Simulation summary

Crystal & Space group & Case & Theory & Remark & Result \\
\hline
m-phase HfO2(001) on an amorphous SiO2 layer & - & O vacancy (charge 0; 6.2 Å into the amorphous SiO2 from the interface; nearest its centre are Si at 1.4 Å, Si at 1.4 Å and O at 2.3 Å) in a stack & PBEsol on HSE06 geometries & atoms' shifts narrowly missed their lab check; one small model of the interface & initial-state ΔBE(O 1s) due to the defect (avg. of 2 atoms, 3.9 Å from defect center) 0.03 eV \\
diffusion of the pair of substitutional W and a vacancy on Ni sites along the Σ5 (310)[001] symmetric tilt grain boundary in CsCl-type NiAl & - & - & r2SCAN meta-GGA & not checked against measurements; a path might leave an antisite behind; a lower path may exist & migration barrier along [1-30] 4.07 eV; lowest-direction migration energy relative to bulk -0.30 eV; migration barrier in the easiest direction minus the bulk's, plus the segregation energy -1.62 eV \\
reaction Rh(cod)(Cp)* → Rh(cod)* + (Cp)* on Rh(111) precovered with 1.3 (Cp) per nm² & - & 1.57 nm² cell, cod: 1,5-cyclooctadiene & harmonic transition-state theory on optB88-vdW//rev-vdW-DF2 & the same calculation in rev-vdW-DF2 missed its lab check on clean surfaces' barriers; the path may rise further; only an estimate, as no saddle converged; may be too fast, as any rise to the separated fragments isn't counted & 200 °C forward rate constant, log10(k/s⁻¹) 7.2; 300 °C forward rate constant, log10(k/s⁻¹) 8.2; 400 °C forward rate constant, log10(k/s⁻¹) 8.9 \\
the reaction Ir(cod)(Cp)* → Ir(cyclo[CCH2CH2CHCHCH2CH2CH])(Cp)* + H* on Ir(211) precovered with 7.7 NH per nm² & - & 1.82 nm² cell, cod: 1,5-cyclooctadiene & harmonic transition-state theory on r2SCAN+rVV10//rev-vdW-DF2 & the same calculation in rev-vdW-DF2 missed its lab check on clean surfaces' barriers; an adsorbate's ring lies on the surface, and has nearly left its metal; may be too fast, as any rise to the separated fragments isn't counted & 200 °C forward rate constant, log10(k/s⁻¹) 2.0; 300 °C forward rate constant, log10(k/s⁻¹) 4.1; 400 °C forward rate constant, log10(k/s⁻¹) 5.7 \\
gaseous HiPr-fmd & - & name: N,N'-diisopropylformamidine & binary-encounter-Bethe (BEB) theory on G0W0 levels//ωB97X-D3(BJ) & not checked against measurements & total ionisation cross section σ_ion for 70 eV electrons 24.9 Å²; total ionisation cross section σ_ion for 100 eV electrons 24.2 Å²; total ionisation cross section σ_ion for 200 eV electrons 19.2 Å²; total ionisation cross section σ_ion for 500 eV electrons 11.2 Å²; total ionisation cross section σ_ion for 1000 eV electrons 6.78 Å² \\
aqueous conversion of [ReO2(C6H6O7)(OH)(H2O)] (distorted octahedral, singlet, ligand bound by 1 alcohol O and 1 carboxyl O, protonated at carboxyl O ×2) to [ReO3(C6H7O7)] (trigonal bipyramidal, singlet, ligand bound by 1 alcohol O and 1 carboxyl O, protonated at carboxyl O ×3) & - & balanced by liquid water; ligand, in any protonation state: citrate & LC-ωPBE-D3(BJ)/SMD//B3LYP-D4 with no outer waters & not checked against measurements & standard Gibbs free energy change at 25 °C -29.4 kJ mol⁻¹ \\
amorphous In-Zn oxide (In:Zn = 5:1) & - & O atom (bonded to 3 In and 1 Zn; 3.67 Å from the defect) at an O vacancy holding one H (charge +1; as H on metal; the missing O was bonded to 4 In; nearest metals In at 2.0 Å, In at 2.4 Å, In at 2.4 Å, In at 2.9 Å and In at 3.4 Å) & r2SCAN meta-GGA & not checked against measurements; a learned potential made the glass; without the cell's charged background, about 0.2 eV higher per unit of positive charge; with the core hole its sign may differ & initial-state O 1s binding energy relative to the average for oxygen in the defect-free film 0.25 eV; ΔEB(O 1s, initial state) with respect to the same site in the defect-free cell -0.07 eV \\
4H-SiC & P63mc & Y on Si's site, 4H polytype, quasi-cubic (k) Si site, neutral, 1 unpaired electron, 1e20 defects/cm³ & r2SCAN + T-matrix and Boltzmann transport & this method missed its lab check; leaves out scattering by the defect's spin or reorientation; rough, as its electronic state depends on the k-points & ⟨τph-def⁻¹⟩ at 2 THz 3.3 ns⁻¹; ⟨τph-def⁻¹⟩ at 3 THz 400 ns⁻¹; ⟨τph-def⁻¹⟩ at 4 THz 320 ns⁻¹; ⟨τph-def⁻¹⟩ at 6 THz 77 ns⁻¹; ⟨τph-def⁻¹⟩ at 8 THz 92 ns⁻¹; ⟨τph-def⁻¹⟩ at 12 THz 100 ns⁻¹ \\
bare W(110) & - & ordered monolayer of the sulfonic acid C18H38O3S (R-SO3H → RSO3* + ½ H2, R = octadecyl), 4.72 molecules per nm², 1 per cell & r2SCAN+rVV10 on rev-vdW-DF2 geometries & this kind of calculation missed its lab check; such changes were mostly too negative; its size may be too small, as electrons may leak into the layer & overlayer-induced change in work function ΔW -3.58 eV \\
uncoated AlN(10-10) substrate & - & ordered monolayer of the carboxylic acid C12H22O2 (R-COOH → RCOO* + H*, R = undec-10-enyl, H* on a surface anion), 3.24 molecules/nm², 1 per cell & r2SCAN+rVV10 on rev-vdW-DF2 geometries & this kind of calculation missed its lab check; such changes were mostly too negative & ΔWF upon coating (vacuum-level offset, band bending not included) -1.27 eV \\
bare α-Al2O3(0001) & - & reaction WCl5 → WCl4* + Cl* (dissociative adsorption), 1.37 nm² cell & rev-vdW-DF2//r2SCAN+rVV10 & r2SCAN+rVV10 missed its lab check on barriers & intrinsic activation energy (adsorbed state to transition state) 0.24 eV; ETS relative to the separated reactants -2.74 eV; activation energy of the backward reaction 0.37 eV \\
TaC & Fm-3m & in tension along [111], other stresses relaxed & r2SCAN meta-GGA & - & lowest normal-mode frequency of a small supercell at tensile strain ε = 10% (centre-of-mass translations omitted, negative for an unstable mode) 1.16 THz \\
bare, unpassivated (-111) surface of the monoclinic polymorph of ZrO2 & - & Si atom (bonded to 4 O, and to O of the surface) of intact adsorbed Si(OEt)4, θ = 0.75 nm⁻² & HSE06 ΔSCF on r2SCAN+rVV10 geometries & not checked against measurements & core-level Si 2p3/2 binding-energy shift (relative to Si bonded to 4 O in gaseous Si(OEt)4) 0.56 eV \\
gaseous Pt(CH2CHCH2)Br & - & - & ωB97X-D3(BJ) & - & magnitude of the dipole moment 5.49 D \\
F⁻-induced Si–O bond scission of Si(OH)2F-OH in water & - & 3 extra explicit H2O, [etchant] = 1 M, associative pathway & ωB97M-V/C-PCM//B3LYP-D4 & this method missed its lab check & log₁₀(k_TST/s⁻¹) per bond (25 °C, [etchant] = 1 M) 0.7 \\
niobium trialuminide & I4/mmm, #139 & D0₂₂ structure, compressive loading in the [001] direction, remaining stresses relaxed & r2SCAN meta-GGA & - & min. phonon freq. (14% compressive strain, small-supercell q-points, excl. Γ acoustic modes, imaginary if < 0) 2.23 THz \\